DFT results

Task: estimate the DFT-r2SCAN result for Ir2PbSn3Ge2 in P21/c.
Answer: density 10.48 g/cm³, energy above competing phases 105 meV/atom, cohesive energy 4.44 eV/atom and states at Fermi level 0.35 per eV per atom

Task: estimate the r2SCAN+rVV10 result for trigonal GaCr8Te16 in P3m1.
Answer: exfoliation energy 27.9 meV/Å² and exfoliation energy without the dispersion term 10.9 meV/Å²